{"compound": "tetragonal Ta2Ca3O8", "space_group": "I41/a", "method": "r2SCAN", "field gradient Vzz (Ta) [×10²¹ V/m²]": 21.9, "field gradient's asymmetry (Ta)": 0.41, "quadrupole coupling size (Ta) [MHz]": 1678, "highest NQR line (Ta) [MHz]": 353}
{"compound": "monoclinic AuYBaTe3", "space_group": "C2/m", "method": "r2SCAN+rVV10", "field gradient Vzz (Ba) [×10²¹ V/m²]": -4.95, "field gradient's asymmetry (Ba)": 0.72, "quadrupole coupling size (Ba) [MHz]": 28.3, "highest NQR line (Ba) [MHz]": 15.3, "field gradient Vzz (Y) [×10²¹ V/m²]": 2.49, "field gradient's asymmetry (Y)": 0.32}